amorphous TiO2 with 4.1 OH/nm², reaction Ru(acac)2(CO)2 → Ru(acac)(CO)2* + acac* (Ru(acac)2(CO)2 = bis(acetylacetonato)dicarbonylruthenium), 1.46 nm² cell, gas at 10 Pa | transition-state theory on HSE06-D3(BJ)//r2SCAN+rVV10 (remark: r2SCAN+rVV10 missed its lab check on sticking probabilities; a lower, reacted state exists; one patch of a glass that a learned potential made; the saddle may be that of another motion) | Ea(from adsorbed state, 250 °C) in the Arrhenius rate law: 0.48 eV | common logarithm of the forward reaction rate coefficient (per second, from the adsorbed state) at 250 °C: 8.6 | decadic logarithm of the reverse reaction rate constant, k in s⁻¹, at 250 °C: 12.6 | log10 of the one-way (forward) rate per site in s⁻¹ at 250 °C, with no reverse reaction: 4.1